Compound & Space group & System & Functional & Result \\
\hline
Ga$_5$AlP$_4$As$_2$ & P3m1 & - & r²SCAN & softest optical mode frequency at q = 0 (negative if unstable) 44.97 cm⁻¹; direction-averaged lattice contribution to the thermal conductivity at 300 K 27.57 W/(m·K); lattice thermal conductivity perpendicular to the c axis at 300 K 33.09 W/(m·K); c-axis component of the lattice thermal conductivity tensor at 300 K 16.53 W/(m·K); average lattice thermal conductivity of the isotopically pure crystal at 300 K 28.29 W/(m·K) \\
Fe$_3$Si$_4$ & I4/mmm & - & PBEsol & softest optical mode frequency at q = 0 (negative if unstable) 87.88 cm⁻¹ \\
GaAl$_3$P$_3$Sb & Cm & -3% uniaxial strain parallel to [010] & HISS & softest optical mode frequency at q = 0 (negative if unstable) 69.41 cm⁻¹ \\
BaMgB₂O₅ & C2, no. 5 & +1% (100) biaxial strain & PBEsol & softest optical mode frequency at q = 0 (negative if unstable) 99.48 cm⁻¹ \\
CuYIn & P63/mmc & - & HISS & softest optical mode frequency at q = 0 (negative if unstable) 42.70 cm⁻¹ \\
BSi2P & I-42d & at 12 GPa & PBEsol & softest optical mode frequency at q = 0 (negative if unstable) 179.9 cm⁻¹ \\
SrRhSi & P4/nmm & - & r²SCAN & softest optical mode frequency at q = 0 (negative if unstable) 91.17 cm⁻¹ \\
Cs$_2$Li$_2$PtO$_4$ & C2/m & - & SevenNet-0 (machine-learned potential) & softest optical mode frequency at q = 0 (negative if unstable) 38.81 cm⁻¹ \\